Calculated properties

gas-phase reaction ZrMe4 + H2S → ZrMe3(SH) + CH4
functional: transition-state theory on r²SCAN-D4//PBE0-D3(BJ)
remark: not checked against measurements; the barrier from the reactants' complex may be much higher
log10(k_obs/s⁻¹) under pseudo-first-order conditions, 100 Pa co-reactant, 200 °C: 2.0
log10(k_obs/s⁻¹) under pseudo-first-order conditions, 100 Pa co-reactant, 300 °C: 2.3
log10(k_obs/s⁻¹) under pseudo-first-order conditions, 100 Pa co-reactant, 400 °C: 2.4

Si4O5N2 on Si(001), Si dangling bond (backed by three Si, a model of the Pb1 centre) near the interface, 1.1 Å into the Si from interface 2
functional: HSE06 hybrid DFT
remark: one site in one model; this method failed its lab check
defect effective U parameter centered on charge state 0: 1.00 eV

gas-phase reaction WOF4(AsH3) → WOF4 + AsH3
functional: a collision-limit estimate on ωB97M-V//PBE0-D3(BJ)
remark: not checked against measurements; at the collision or kT/h limit
log10 of the upper-bound first-order rate constant (s⁻¹) in the high-pressure limit at 400 °C: 13.1

reaction AlCpCl* → AlCl* + (Cp)* on Al/Rh-terminated RhAl(110)
functional: harmonic transition-state theory on optB88-vdW//rev-vdW-DF2
remark: the same calculation in rev-vdW-DF2 missed its lab check on barriers
log10 of the forward rate coefficient in s⁻¹ at 200 °C: 11.0
log10 of the forward rate coefficient in s⁻¹ at 300 °C: 11.4
log10 of the forward rate coefficient in s⁻¹ at 400 °C: 11.7
log10(k_rev/s⁻¹) at 300 °C, per site at unit coverages: 10.3

GaAs [#216], C substituting for Ga at the Ga core of a 90° Shockley partial, Burgers vector 1/6⟨112⟩, line along ⟨110⟩, glide plane (111), core structure: glide set, with the double-period reconstruction, one defect per 16.0 Å of line
functional: r2SCAN meta-GGA
nearest-neighbour distance of C in the bulk, charge state +1: 2.11 angstrom
Löwdin charge of C in the bulk, charge state +1: -0.46 e

gaseous pentaethoxoniobium (Nb(OEt)5), Nb atom (bonded to 5 O), isolated molecule
functional: r²SCAN ΔSCF on r²SCAN+rVV10 geometries
remark: its lab check passed, but lacked some of these elements; less sure for a transition metal in a compound
Nb 3d5/2 CLS relative to Nb coordinated to 5 Cl in an isolated NbCl5 molecule: -2.64 eV
initial-state contribution to the niobium 3d5/2 chemical shift from niobium with 5 bonded chlorine neighbours in NbCl5 vapour: -2.76 eV
final-state contribution to the Nb 3d5/2 core-level shift relative to Nb bonded to 5 Cl in gas-phase NbCl5: 0.12 eV

bond scission of adsorbed SiCl(CH3)3 that gives Si(CH3)3* and Cl* on tungsten (110)
functional: harmonic transition-state theory on r²SCAN+rVV10//rev-vdW-DF2
remark: the same calculation in rev-vdW-DF2 missed its lab check on barriers
log10 of the forward rate coefficient in s⁻¹ at 200 °C: 7.6
log10 of the forward rate coefficient in s⁻¹ at 300 °C: 8.4
log10 of the forward rate coefficient in s⁻¹ at 400 °C: 9.0
log10(k_rev/s⁻¹) at 300 °C, per site at unit coverages: -5.9
reactive sticking coefficient at 300 °C (log10): -0.9

zinc-blende SiGe [F-43m], N on Si's site, an ordered alloy, net spin 1 μB at charge 0 and 0 μB at charge -1, in a metastable form at charge -1
functional: DD-r²SCAN
remark: the same atoms are lower as another defect; such values missed their lab check
reorganisation energy λ for q = 0, starting at the q = -1 equilibrium geometry: 0.04 eV
Huang–Rhys factor S for relaxation in charge state 0 from the geometry of charge state -1: 1.3
effective vibrational quantum ħΩ at charge 0 along the generalized coordinate Q between charge states 0 and -1: 27 meV
reorganisation energy λ for q = -1, starting at the q = 0 equilibrium geometry: 0.04 eV
Huang–Rhys factor S for relaxation in charge state -1 from the geometry of charge state 0: 1.3
effective vibrational quantum ħΩ at charge -1 along the generalized coordinate Q between charge states 0 and -1: 27 meV

a-In-Zn-O (cation ratio In:Zn = 1:5), O atom (bonded to 1 In and 3 Zn; 3.43 Å from the defect) at interstitial H (charge -1; as a hydroxyl; nearest metals Zn at 2.4 Å, Zn at 2.5 Å, Zn at 2.5 Å, Zn at 2.6 Å and Zn at 2.7 Å)
functional: LAK on r²SCAN geometries
remark: such values missed their lab check; a learned potential made the glass; metals trap two of the electrons, and in HSE06 such forms are almost never as stable as charge +1; includes a lasting rearrangement of the glass; the sign means little, as η is near 1
¹⁷O quadrupole coupling C_Q (eQV_zz/h): 3.04 MHz

Ge dangling bond back-bonded to three Ge atoms near the GeO2/Ge(001) interface, 0.9 Å into the Ge from interface 1, total charge 0, reaction: Ge-H + HF → Ge-F + H2
functional: RPBE
remark: one path at one site in one model; not checked against measurements
forward barrier height: 1.58 eV
backward barrier: 1.36 eV
energy of reaction (final minus initial state): 0.22 eV

clean α-Al2O3(0001) surface, surface Al atom (bonded to 3 O, and to F of the adsorbate; 0.2 Å above the adsorbate-free surface's top heavy atom) beside intact adsorbed SF6, coverage 0.73 per nm²
functional: HSE06 ΔSCF on r²SCAN+rVV10 geometries
remark: its lab check passed, but had no case like this
Al 2p3/2 CLS relative to the substrate component: 0.44 eV

adsorbate-free Mo(110) surface, ordered monolayer of the carboxylic acid C7H6O2 (R-COOH → RCOO* + ½ H2, R = phenyl)
functional: optB88-vdW on rev-vdW-DF2 geometries
remark: not checked against measurements; a small difference, which magnifies errors; at one density or more, a carboxylate has bent over, and binds through its carbon too
reaction energy per additional molecule as coverage goes from 3.58 to 4.09 nm⁻² (negative if favourable): -2.6 eV
reaction energy per additional molecule as coverage goes from 4.09 to 4.77 nm⁻² (negative if favourable): -2.7 eV